Computed values

A Zn atom (bonded to 4 O at 1.89 to 2.14 Å) in amorphous InGaZnO4 of low density (4.75 g/cm³) (defect-free, quenched sample 8) was studied in r²SCAN (remark: such values missed their lab check; a learned potential made the glass), where its ⁶⁷Zn quadrupole coupling C_Q (eQV_zz/h) equals 30.3 MHz and its η (EFG) equals 0.82.